Computed values

crystal	space group	case	theory	remark	formation energy [eV per atom]
YPdAl	Pnma	-	PET-OMat-S (machine-learned potential)	-	-0.89
VCr<sub>2</sub>	Cmcm, no. 63	-	r2SCAN-L	doubtful: it includes the strain energy of another functional's geometry	-0.04
Ca<sub>2</sub>AgCu<sub>2</sub>	C2/c, no. 15	-	r2SCAN+D3(BJ)	-	-0.13
Ta<sub>5</sub>Nb<sub>3</sub>N<sub>12</sub>	Pm, no. 6	-	GAM	doubtful: it includes the strain energy of another functional's geometry	-0.28
MgPd<sub>2</sub>Cu	Fm-3m, no. 225	-	r2SCAN meta-GGA	-	-0.48
Sr<sub>6</sub>LiMgIn<sub>4</sub>	C2/m, no. 12	-	GGA-PBEsol	-	-0.33
Ca2Ag4Sn3Ge	Amm2	-	PET-OMat-S (machine-learned potential)	-	-0.29
TiIr<sub>2</sub>RhAl<sub>4</sub>	R-3m, no. 166	-	GGA-PBEsol	not the ground state	-0.82
AgCu<sub>6</sub>	R-3, no. 148	-	PET-MAD-S 1.6 (machine-learned potential)	-	0.06
VCr<sub>8</sub>	I4/mmm, no. 139	-	r2SCAN meta-GGA	doubtful: a missing or small moment may come from starting with too little spin, or none	0.20
HfTi<sub>3</sub>Mn<sub>3</sub>Ir	Pmmm, no. 47	-	SevenNet-0 (machine-learned potential)	-	-0.45
Sc<sub>3</sub>RhNi<sub>2</sub>Ge<sub>3</sub>	Amm2, no. 38	-	GGA-PBEsol	-	-0.90
Hf<sub>4</sub>RuZn<sub>3</sub>	P4/mmm, no. 123	-	PET-OMAD-S (machine-learned potential)	-	-0.34
ScLiHfSe<sub>4</sub>	Imma, no. 74	-	SG4	-	-1.43
Ba<sub>4</sub>CaTe<sub>5</sub>	R-3m, no. 166	-	PET-OMat-S (machine-learned potential)	-	-1.75
Hf<sub>3</sub>Ti<sub>5</sub>Si<sub>8</sub>	Pm, no. 6	-	GGA-PBEsol	-	-0.86
BaLa<sub>2</sub>O<sub>2</sub>	I4/mmm, no. 139	-	AM05	doubtful: it includes the strain energy of another functional's geometry	-2.16
V<sub>2</sub>NiRu<sub>7</sub>Si<sub>6</sub>	Fmm2, no. 42	-	PET-OMat-S (machine-learned potential)	-	-0.52
FePt<sub>4</sub>	I4/m, no. 87	-	r2SCAN-L	doubtful: it includes the strain energy of another functional's geometry	-0.12
SrSn<sub>2</sub>O<sub>3</sub>	Cmcm, no. 63	-	GGA-PBEsol	-	-1.90
NaInSe<sub>2</sub>	R-3m, no. 166	-	GGA-PBEsol	-	-0.80
Zn<sub>3</sub>Al<sub>2</sub>Se<sub>6</sub>	R3, no. 146	-	r2SCAN meta-GGA	-	-0.92
W2VReS8	Imm2	-	DFT-LDA	doubtful: it includes the strain energy of another functional's geometry	-1.01
TiNbMo	P3m1, no. 156	-	HSE06 hybrid DFT	doubtful: it includes the strain energy of another functional's geometry	-0.07
CoCu<sub>4</sub>Al<sub>5</sub>	C2/m, no. 12	-	r2SCAN meta-GGA	-	-0.25
NaMnSi<sub>2</sub>O<sub>6</sub>	C2/c, no. 15	-	GGA-PBEsol	-	-2.43
WMoSSe<sub>3</sub>	P2/m, no. 10	2D sheet, number of layers: 1	r2SCAN+D3(BJ)	-	-0.68
MnCo<sub>4</sub>Ga<sub>5</sub>	P4/mmm, no. 123	-	GGA-PBEsol	-	-0.29
Ti<sub>3</sub>MoAl<sub>2</sub>	P-3m1, no. 164	-	MACE-MPA-0 (machine-learned potential)	-	-0.36
Zr2Mo3Ir	P63/mmc	-	MS-B86bl	doubtful: it includes the strain energy of another functional's geometry	-0.36
Ta2W4GaB7	C2	-	r2SCAN meta-GGA	-	-0.22
In<sub>3</sub>GaPSb<sub>3</sub>	R3m, no. 160	-	HSE06 hybrid DFT	doubtful: it includes the strain energy of another functional's geometry	-0.21